1. wurtzite AlN in #186, pair made of a Ge substitutional on Al and a N vacancy, charge state 0: DFT-r2SCAN (remark: such values missed their lab check) N 1s ΔBE (initial state, defective minus perfect crystal, 3-atom average at 2.5 Å from the defect center) 0.27 eV, N 1s ΔBE (initial state, defective minus perfect crystal, 6-atom average at 3.2 Å from the defect center) 0.21 eV
2. beta-Si₃N₄ in #176, pair made of a C substitutional on Si and a P substitutional on Si, charge state -1: DFT-r2SCAN (remark: such values missed their lab check) initial-state N 1s core-level shift (CLS, binding-energy scale) from pristine bulk for one atom in the shell 4.4 Å from the defect center, higher in value of the shell's 2 site classes -0.85 eV, initial-state Si 2p core-level shift ΔEB with respect to the perfect crystal for the atom at 4.8 Å from the defect centre -0.27 eV, initial-state N 1s core-level shift ΔEB with respect to the perfect crystal for the atom at 5.5 Å from the defect centre -0.90 eV
3. wurtzite GaN in P63mc, P on N's site next to interstitial Ga, charge +1: DFT-r2SCAN (remark: such values missed their lab check) initial-state N 1s core-level shift ΔEB with respect to the perfect crystal for the atom at 4.1 Å from the defect centre 0.39 eV
4. sinoite (Si₂N₂O), O vacancy, charge state 0: DFT-r2SCAN (remark: such values missed their lab check) N 1s ΔBE (initial state, defective minus perfect crystal, 2-atom average at 2.5 Å from the defect center) 0.17 eV, N 1s ΔBE (initial state, defective minus perfect crystal, 4-atom average at 2.7 Å from the defect center) 0.11 eV, O 1s ΔBE (initial state, defective minus perfect crystal, 2-atom average at 3.4 Å from the defect center) 0.00 eV, initial-state N 1s core-level shift ΔEB with respect to the perfect crystal for the atom at 3.5 Å from the defect centre 0.00 eV, initial-state N 1s core-level shift ΔEB with respect to the perfect crystal for the atom at 3.6 Å from the defect centre 0.00 eV